RbCr2RhO8 in C2/m by HSE06 => calculated VBM–CBM gap 2.13 eV